{"formula": "VMo₂C", "sg": "P6₃/mmc, hexagonal", "case": "on the lattice of Ti2VC", "xc": "DFT-r2SCAN", "mean distance to the nearest neighbour [Å]": 2.292, "mean distance from the Mo site to its 3 nearest neighbours [Å]": 2.109}
{"formula": "MoFr₂OBr₅", "sg": "I4mm, tetragonal", "case": "on the lattice of Fr2MoOCl5", "xc": "DFT-HSE06", "mean distance to the nearest neighbour [Å]": 2.639, "mean distance from the Br site to its first shell of neighbours [Å]": 2.586}
{"formula": "InAg₂Ta", "sg": "P4mm, tetragonal", "case": "on the lattice of ZrAg2In", "xc": "DFT-r2SCAN", "mean distance to the nearest neighbour [Å]": 2.931, "mean distance from the Ta site to its 12 nearest neighbours [Å]": 3.052}
{"formula": "Sr2CuSi", "sg": "R3m", "case": "on the lattice of Sr2CuGa", "xc": "DFT-r2SCAN", "mean distance to the nearest neighbour [Å]": 2.868, "mean distance from the Si site to its 3 nearest neighbours [Å]": 2.526}
{"formula": "In₂Si", "sg": "I4/mcm, tetragonal", "case": "on the lattice of In2Al", "xc": "DFT-r2SCAN", "mean distance to the nearest neighbour [Å]": 2.927, "mean distance from the Si site to its 2 nearest neighbours [Å]": 2.688}
{"formula": "In2GaAlN4", "sg": "P3m1", "case": "on the lattice of Sc2GaAlN4", "xc": "DFT-r2SCAN", "mean distance to the nearest neighbour [Å]": 1.964, "mean distance from the In site to its 4 nearest neighbours [Å]": 2.086}
{"formula": "Mo₂Ti₂GeSi", "sg": "P4mm, tetragonal", "case": "on the lattice of Ti2V2GeSi", "xc": "DFT-r2SCAN", "mean distance to the nearest neighbour [Å]": 2.519, "mean distance from the Mo site to its 8 nearest neighbours [Å]": 2.578}
{"formula": "Sn₃Si₁₁", "sg": "R3m, rhombohedral", "case": "on the lattice of Ge3Si11", "xc": "DFT-r2SCAN", "mean distance to the nearest neighbour [Å]": 2.322, "mean distance from the Sn site to its 4 nearest neighbours [Å]": 2.458}
{"formula": "ordered Ga₀.₅Al₀.₅P", "sg": "Cm, monoclinic", "case": "on the lattice of GaAlAs2", "xc": "DFT-r2SCAN", "mean distance to the nearest neighbour [Å]": 2.452, "mean distance from the P site to its 4 nearest neighbours [Å]": 2.457}
{"formula": "NbTaHf₂Ge₂", "sg": "Immm, orthorhombic", "case": "+3% shear strain between [001] and [010]", "xc": "DFT-r2SCAN", "mean distance to the nearest neighbour [Å]": 2.751, "shortest distance from Ta to its first shell of neighbours [Å]": 2.724, "longest distance from Ta to its first shell of neighbours [Å]": 2.774}
{"formula": "1T-TaSe₂", "case": "+1.6% uniaxial strain along [11-20], other dimensions held", "xc": "r2SCAN+D3(BJ)", "mean distance to the nearest neighbour [Å]": 2.591, "shortest distance from Ta to its first shell of neighbours [Å]": 2.591, "longest distance from Ta to its first shell of neighbours [Å]": 2.598}
{"formula": "Sc2GaAlN4", "sg": "I-4", "case": "+2.4% biaxial strain in the (001) plane, other dimensions held", "xc": "DFT-r2SCAN", "mean distance to the nearest neighbour [Å]": 1.996, "shortest distance from Ga to its first shell of neighbours [Å]": 2.012, "longest distance from Ga to its first shell of neighbours [Å]": 2.012}
{"formula": "stannite SnCdAg₂S₄", "case": "on the lattice of Ag2ZnSnS4", "xc": "DFT-r2SCAN", "mean distance to the nearest neighbour [Å]": 2.428, "mean distance from the Cd site to its 4 nearest neighbours [Å]": 2.495}
{"formula": "AcAgPH", "sg": "P4/nmm, tetragonal", "case": "+1.2% shear strain between [100] and [001]", "xc": "DFT-r2SCAN", "mean distance to the nearest neighbour [Å]": 2.637, "shortest distance from H to its first shell of neighbours [Å]": 2.582, "longest distance from H to its first shell of neighbours [Å]": 2.601}
{"formula": "PdTiHf", "sg": "P4/nmm, tetragonal", "case": "on the lattice of HfTiCu", "xc": "DFT-r2SCAN", "mean distance to the nearest neighbour [Å]": 2.743, "mean distance from the Pd site to its 13 nearest neighbours [Å]": 2.903}
{"formula": "Cd₆Te₅Se", "sg": "Cm, monoclinic", "case": "+2.25% biaxial strain in the (010) plane, other dimensions held", "xc": "DFT-HSE06", "mean distance to the nearest neighbour [Å]": 2.822, "shortest distance from Se to its first shell of neighbours [Å]": 2.727, "longest distance from Se to its first shell of neighbours [Å]": 2.764}
{"formula": "GaScY", "sg": "P4/nmm, tetragonal", "case": "on the lattice of YScSn", "xc": "DFT-r2SCAN", "mean distance to the nearest neighbour [Å]": 3.081, "mean distance from the Ga site to its 9 nearest neighbours [Å]": 3.133}
{"formula": "NiGe", "sg": "P6₃/mmc, hexagonal", "case": "on the lattice of NiSn", "xc": "DFT-r2SCAN", "mean distance to the nearest neighbour [Å]": 2.563, "mean distance from the Ge site to its 6 nearest neighbours [Å]": 2.604}
{"formula": "In₃TeIS", "sg": "P3m1, trigonal", "case": "on the lattice of In3TeSeS", "xc": "DFT-PBEsol", "mean distance to the nearest neighbour [Å]": 2.861, "mean distance from the I site to its 6 nearest neighbours [Å]": 3.119}
{"formula": "AgYSe₂", "sg": "P2/m, monoclinic", "case": "on the lattice of YAgS2", "xc": "DFT-r2SCAN", "mean distance to the nearest neighbour [Å]": 2.604, "mean distance from the Se site to its 5 nearest neighbours [Å]": 2.716}
{"formula": "Pt₃Fe₂", "sg": "I4/mmm, tetragonal", "case": "on the lattice of Fe2Ni3", "xc": "DFT-r2SCAN", "mean distance to the nearest neighbour [Å]": 2.454, "mean distance from the Pt site to its 12 nearest neighbours [Å]": 2.515}
{"formula": "CaGeAs₂O₈", "sg": "C2/m, monoclinic", "xc": "DFT-r2SCAN", "remark": "doubtful: two programs disagree under PBEsol", "mean distance to the nearest neighbour [Å]": 1.752}
{"formula": "PbSrCl₄", "sg": "P4/mmm, tetragonal", "case": "on the lattice of BaPbCl4", "xc": "DFT-r2SCAN", "mean distance to the nearest neighbour [Å]": 3.105, "mean distance from the Sr site to its 8 nearest neighbours [Å]": 3.105}
{"formula": "Ga₅N₄Sb", "sg": "Imm2, orthorhombic", "case": "on the lattice of Ga5N4As", "xc": "DFT-r2SCAN", "mean distance to the nearest neighbour [Å]": 1.991, "mean distance from the Sb site to its 4 nearest neighbours [Å]": 2.508}